vdW-DF2 gives pyrochlore Lu<sub>2</sub>Ti<sub>2</sub>O<sub>7</sub> (Fd-3m) (4 GPa) (remark: doubtful) a hole eff. mass (directional harmonic avg.) of 1.189 m_e. LDA predicts that S2 Se1 Y2 (P-3m1) has a hole eff. mass (directional harmonic avg.) of 1.315 m_e. BLYP+D3(BJ) predicts that B2NP (P-6m2) (at 2 GPa) has a hole eff. mass (directional harmonic avg.) of 0.122 m_e. r²SCAN+rVV10 predicts that O4 Si1 Sn1 (C2) (4 GPa) (remark: doubtful) has a hole eff. mass (directional harmonic avg.) of 5.992 m_e. optB88-vdW predicts that beta-cristobalite SiO<sub>2</sub> (Fd-3m) (remark: doubtful) has a hole eff. mass (directional harmonic avg.) of 1.538 m_e. PW91 gives PdHgP4 (Pc) (remark: doubtful: the gap is so narrow that the bands may be inverted) a hole eff. mass (directional harmonic avg.) of 0.646 m_e. SCAN gives Ba2 O6 Sn1 Ti1 (P4/mmm) (uniaxial strain ε = +2.4% along [001]) (remark: doubtful) a hole eff. mass (directional harmonic avg.) of 1.163 m_e. LDA predicts that Ga4 In1 N5 (R3m) (-3% (0001) biaxial strain) has a hole eff. mass (directional harmonic avg.) of 0.478 m_e and an average in-plane stress (tensile positive) of -13.38 GPa. mBJ predicts that Si2GeO6 (C222) (+1% biaxial strain in the (010) plane) (remark: doubtful) has a hole eff. mass (directional harmonic avg.) of 3.810 m_e. PBE gives Mg1 S6 Zn5 (R3) a hole eff. mass (directional harmonic avg.) of 0.476 m_e. PBE predicts that CO2 (Ima2) has a hole eff. mass (directional harmonic avg.) of 2.847 m_e. PBE predicts that CdMgGe2O6 (R3) has a hole eff. mass (directional harmonic avg.) of 2.313 m_e. PBE predicts that Li2 Nb1 O6 Ta1 (R-3) has a hole eff. mass (directional harmonic avg.) of 1.721 m_e. LDA predicts that t-HfO<sub>2</sub> (8 GPa) has a hole eff. mass (directional harmonic avg.) of 1.036 m_e. r2SCAN gives Al1 B2 N3 (Cmc2<sub>1</sub>) (8 GPa) (remark: doubtful) a hole eff. mass (directional harmonic avg.) of 1.078 m_e. PW91 predicts that cubic BaZrO3 (Pm-3m) (-2.4% uniaxial strain along [110]) (remark: doubtful) has a hole eff. mass (directional harmonic avg.) of 1.291 m_e. vdW-DF-C09 predicts that B1 Ga1 P2 (R3m) has a hole eff. mass (directional harmonic avg.) of 0.266 m_e, a G<sub>Hill</sub> of 77.94 GPa, a Hill Young's modulus E<sub>H</sub> of 188.7 GPa, an elastic constant C<sub>11</sub> of 209.2 GPa and an elastic constant C<sub>12</sub> of 50.67 GPa. PBEsol gives O5 Ta2 (Cmmm) (-1% (001) biaxial strain) a hole eff. mass (directional harmonic avg.) of 2.134 m_e, a strain energy of 5.675 meV/atom and an average in-plane stress (tensile positive) of -6.335 GPa. LDA predicts that Mo4 S1 Se4 Te3 (Pm) has a hole eff. mass (directional harmonic avg.) of 1.124 m_e. PBEsol predicts that Mg1 O10 Sn4 Zn1 (Amm2) (remark: doubtful) has a hole eff. mass (directional harmonic avg.) of 1.571 m_e. PBE gives BaSrZr2O6 (Imm2) (remark: doubtful) a hole eff. mass (directional harmonic avg.) of 2.422 m_e. PBE+D3 predicts that beta-NaS (P63/mmc) (-3% biaxial strain in the (11-20) plane) (remark: doubtful) has a hole eff. mass (directional harmonic avg.) of 0.889 m_e. r2SCAN predicts that Ta3NbO10 (Pmm2) (+1.5% uniaxial strain along [001]) has a hole eff. mass (directional harmonic avg.) of 1.841 m_e, a strain energy of 2.592 meV/atom and a uniaxial stress (+ tensile, − compressive) of 4.537 GPa. AM05 gives insoluble anhydrite (CaSO<sub>4</sub>) (-1.6% (001) biaxial strain) a hole eff. mass (directional harmonic avg.) of 3.279 m_e.